Computed values

formula & space group & case & functional & result \\
\hline
Ti2AlN & R3m, rhombohedral & Al–Ti antisite pair, charge: 0 & r²SCAN & total energy change on exchanging the positions of two nearby atoms 2.59 eV \\
Mn2Co21B6 & Fm-3m, cubic & (100) facet, outermost layer a half-occupied layer of Mn, subsurface B & r²SCAN & directionally averaged tensile surface stress 1.5 N/m \\
BiSbS3 & Pnma, orthorhombic & Bi vacancy, at the defect's most favorable μ limit & r2SCAN+rVV10 with HSE06 band edges & formation energy in the -3 charge state with the Fermi level at the valence band maximum 3.76 eV \\
ordered In0.25Al0.75As & P-43m, cubic & As vacancy & DD-RSH-CAM & transition level (+3/+1) above E_v 0.34 eV; transition level (+3/+1) below E_c 1.95 eV; donor level (+1/0) above E_v 1.39 eV; donor level (+1/0) below E_c 0.90 eV; acceptor level (0/-1) above E_v 1.44 eV; acceptor level (0/-1) below E_c 0.85 eV \\
MoAl5 & P6322 & (11-20) surface, ending in 3 Al over Mo2Al4 & r²SCAN & work function φ 4.24 eV \\
ZnAlSbTe & R3m, rhombohedral & - & r2SCAN+rVV10 & calculated smallest direct gap including spin–orbit coupling (SOC) 1.41 eV \\
hafnium disulfide & R-3m, rhombohedral & Al on the Hf site & HSE06 & transition level (+1/-1) above E_v 0.30 eV; transition level (+1/-1) below E_c 1.48 eV \\
Sn2(BF4)F3 & Pnma, orthorhombic & (101) facet, outermost layer 2 F, subsurface B, from the bulk band edges & r2SCAN+rVV10 & IP 7.27 eV \\